Calculated properties

1. Sc₂InGaO₆ (No. 8), Cm order with 57% unlike pairs: r2SCAN meta-GGA (remark: doubtful: it includes the strain energy of another functional's geometry) total energy with respect to the Cm configuration with 29% unlike-atom pairs -23.71 meV/atom